First-principles data

Zr4C3P in No. 166, (11-20) surface, 8.4 Å film / DFT-PBEsol / electronic density of states near the Fermi level (within about 0.2 eV) 0.298 states/eV per atom
Au2Al in Pnma, (001) surface, 8.9 Å film / r²SCAN+SOC (remark: doubtful) / electronic density of states near the Fermi level (within about 0.2 eV) 0.389 states/eV per atom
Ga2TiHf2 in No. 127, (100) surface, 6.9 Å film / DFT-PBEsol / electronic density of states near the Fermi level (within about 0.2 eV) 1.028 states/eV per atom / spin polarization near E_F 7.73 % / maximum local spin moment 0.883 Bohr magnetons
IrMoZrHf in No. 216, (110) surface, 6.9 Å film / DFT-PBEsol / electronic density of states near the Fermi level (within about 0.2 eV) 1.167 states/eV per atom
PdPtZrMg in No. 216 / DFT-r2SCAN / electronic density of states near the Fermi level (within about 0.2 eV) 0.577 states/eV per atom / average v_F 5.820 10⁵ m/s
ordered Zr0.5Ti0.5As in No. 164, (11-20) surface, 7.4 Å film / DFT-r2SCAN / electronic density of states near the Fermi level (within about 0.2 eV) 0.698 states/eV per atom
Sc5CN4 in I4/m, (110) surface, 10.1 Å film / DFT-HSE06 / electronic density of states near the Fermi level (within about 0.2 eV) 0.210 states/eV per atom
V2Pt3 in I4/mmm, (110) surface, 5.7 Å film / DFT-HSE06 / electronic density of states near the Fermi level (within about 0.2 eV) 0.881 states/eV per atom
RuCrMo2N4 in No. 156 / DFT (LDA) / electronic density of states near the Fermi level (within about 0.2 eV) 0.618 states/eV per atom
AlAuCa in No. 189 / SOGGA / electronic density of states near the Fermi level (within about 0.2 eV) 0.536 states/eV per atom
BiCu2Ba2S5 in No. 12 / DFT-PBEsol / electronic density of states near the Fermi level (within about 0.2 eV) 0.521 states/eV per atom / VRH shear modulus G 26.46 GPa / Hill-averaged Young's modulus 68.64 GPa / polycrystalline Poisson's ratio ν (Hill average) 0.297 / polycrystalline P-wave velocity 4.023 km/s / aggregate shear-wave velocity V_S 2.162 km/s
Nb2Ru in P-3m1, (11-20) surface, 9.0 Å film / MS-PBEl / electronic density of states near the Fermi level (within about 0.2 eV) 0.837 states/eV per atom
CaBa5 in No. 38, (010) surface, 8.5 Å film / DFT-PBEsol / electronic density of states near the Fermi level (within about 0.2 eV) 1.639 states/eV per atom
Sn2ZnSr in No. 11, (010) surface, 11.3 Å film / HISS / electronic density of states near the Fermi level (within about 0.2 eV) 0.331 states/eV per atom
Ag4Zr, (001) slab, about 14 Å thick ({110} on the underlying cubic axes), with Au for the outermost Ag / HSE12+SOC / electronic density of states near the Fermi level (within about 0.2 eV) 0.364 states/eV per atom
Y3IrAu2In3 in P-62m, (10-10) surface, 19.8 Å film / vdW-DF-C09 / electronic density of states near the Fermi level (within about 0.2 eV) 0.752 states/eV per atom
Cu2RhSc3, (10-10) slab, about 8 Å thick ({211} on the underlying cubic axes), with Ag for the outermost Cu / DFT-HSE06 / electronic density of states near the Fermi level (within about 0.2 eV) 0.613 states/eV per atom
Se in No. 63, (010) surface, 7.8 Å film / PBEsol+D3(BJ) (remark: doubtful) / electronic density of states near the Fermi level (within about 0.2 eV) 0.519 states/eV per atom
Al2ZnBa2 in No. 71, (010) surface, 6.8 Å film / DFT-HSE06 (remark: doubtful) / electronic density of states near the Fermi level (within about 0.2 eV) 0.700 states/eV per atom
Pt5Ta in No. 65 / EV93 / electronic density of states near the Fermi level (within about 0.2 eV) 0.733 states/eV per atom
BiAu, (10-10) slab, about 12 Å thick, with Pb for the outermost Bi / DFT-HSE06 / electronic density of states near the Fermi level (within about 0.2 eV) 0.288 states/eV per atom
FeYGe in No. 139 / DFT-PBEsol / electronic density of states near the Fermi level (within about 0.2 eV) 0.493 states/eV per atom / spin polarization near E_F -25.93 % / VRH shear modulus G 59.74 GPa / Hill-averaged Young's modulus 148.8 GPa / second-order elastic constant C11 198.6 GPa / second-order elastic constant C12 44.19 GPa
La3Ba in No. 123, (110) surface, 10.5 Å film / DFT-r2SCAN / electronic density of states near the Fermi level (within about 0.2 eV) 1.694 states/eV per atom
AlCu2Mn Heusler alloy / TM / electronic density of states near the Fermi level (within about 0.2 eV) 0.324 states/eV per atom / average v_F 7.704 10⁵ m/s / spin polarization near E_F 0.23 % / maximum local spin moment 3.454 Bohr magnetons; vs measured: ordered moment 4 μB (Heusler, for Mn)
NpAsS in No. 129, (100) surface, 7.6 Å film / DFT-PBEsol / electronic density of states near the Fermi level (within about 0.2 eV) 2.003 states/eV per atom / spin polarization near E_F 88.38 % / maximum local spin moment 3.360 Bohr magnetons
Ti3HfC2As2 in No. 156, (11-20) surface, 8.0 Å film / DFT-PBEsol / electronic density of states near the Fermi level (within about 0.2 eV) 0.394 states/eV per atom
Ni4Pt2Co in No. 160, (11-20) surface, 6.5 Å film / BEEF-vdW / electronic density of states near the Fermi level (within about 0.2 eV) 1.483 states/eV per atom / spin polarization near E_F -73.26 % / maximum local spin moment 1.968 Bohr magnetons
IrSc6As2 in No. 189, (10-10) surface, 19.0 Å film / HSE12s / electronic density of states near the Fermi level (within about 0.2 eV) 0.759 states/eV per atom
TiV2Ir in Ama2, (110) surface, 5.9 Å film / DFT-HSE06 / electronic density of states near the Fermi level (within about 0.2 eV) 0.738 states/eV per atom
V in No. 227, (111) surface, 9.9 Å film / v2-sregTM / electronic density of states near the Fermi level (within about 0.2 eV) 0.971 states/eV per atom
Au5Y4La in No. 123 / TM / electronic density of states near the Fermi level (within about 0.2 eV) 0.701 states/eV per atom
Pt5Mo in No. 65, (010) surface, 11.8 Å film / TM / electronic density of states near the Fermi level (within about 0.2 eV) 1.273 states/eV per atom